Calculated properties

HfCuAl2 (P4/mmm) | r2SCAN | DOS near EF (about ±0.4 eV): 0.347 states/eV per atom
AcMnOTe2 (C2/m) | SOGGA (remark: not the ground state) | DOS near EF (about ±0.4 eV): 0.350 states/eV per atom | spin polarization near EF: 34.59 % | largest atomic spin magnetic moment: 3.958 Bohr magnetons
tetragonal Au₃CaY₂ (P4/mmm) | HISS | DOS near EF (about ±0.4 eV): 0.461 states/eV per atom
Mo2ReSnS8 (Cm) | rVV10 (remark: doubtful: it relaxed to a cell whose proportions differ from the given one's by over 8%) | DOS near EF (about ±0.4 eV): 0.140 states/eV per atom
monoclinic ordered Sn₀.₁₂₅Ge₀.₈₇₅ (Pm), neutral V(Sn) defect (site 1 of 2), calculated in a cell of 32 atoms | LDA | DOS near EF (about ±0.4 eV): 0.167 states/eV per atom
monoclinic Au₂Cu₃InSn₆ (Cm) | HSEsol | DOS near EF (about ±0.4 eV): 0.298 states/eV per atom
Y2Ni4CuAs3 (P-4m2), neutral As vacancy (4-fold site), 30-atom cell | PBEsol (remark: doubtful: the average over energy may be far from the value at the Fermi level itself, and can even change the other way) | DOS near EF (about ±0.4 eV): 0.665 states/eV per atom
IrSn2 (Fm-3m) | HSE06 | DOS near EF (about ±0.4 eV): 0.357 states/eV per atom
orthorhombic Ga₄InLa₂Pt₃ (C222), Sn(Ga) defect (site 1 of 3), on 1 of 12 sublattice sites | rev-vdW-DF2 | DOS near EF (about ±0.4 eV): 0.524 states/eV per atom
rhombohedral ordered ScSe₀.₅S₀.₅ (R3m), neutral V(Sc) defect (site 2 of 2), calculated in a cell of 52 atoms | r²SCAN+D3(BJ) (remark: doubtful: the average over energy may be far from the value at the Fermi level itself, and can even change the other way) | DOS near EF (about ±0.4 eV): 0.325 states/eV per atom
VCrFe2 (F-43m) | PBEsol | DOS near EF (about ±0.4 eV): 1.065 states/eV per atom | spin polarization near EF: 24.40 % | Hill shear modulus: 113.1 GPa | VRH Young's modulus: 293.6 GPa | elastic stiffness coefficient c11: 372.2 GPa | elastic stiffness coefficient c12: 177.3 GPa
trigonal C₃N₃Ti₄V₂ (P3m1), O(N) defect (site 2 of 3), doped with 16.7% oxygen | HSE06 | DOS near EF (about ±0.4 eV): 0.325 states/eV per atom
tetragonal H₄Mg₂Pd (I4/mmm) | r2SCAN | DOS near EF (about ±0.4 eV): 0.095 states/eV per atom
tetragonal Mo₆TiV (P4/mmm), Zr(V) defect, on 1 of 4 sublattice sites | r²SCAN+D3(BJ)-ATM | DOS near EF (about ±0.4 eV): 0.657 states/eV per atom
trigonal AgInZn (P3m1), Sn(In) defect, on 1 of 9 sublattice sites | HSE06 | DOS near EF (about ±0.4 eV): 0.288 states/eV per atom
Li2NiCu9 (P-3m1) | PBEsol | DOS near EF (about ±0.4 eV): 0.367 states/eV per atom | Hill shear modulus: 44.67 GPa | VRH Young's modulus: 120.5 GPa | mixing energy relative to LiCu₃ and NiCu₃ in the Pm3̄m structure: -12.27 meV/atom | isotropic Poisson ratio (VRH): 0.349 | polycrystalline longitudinal sound velocity: 4.922 km/s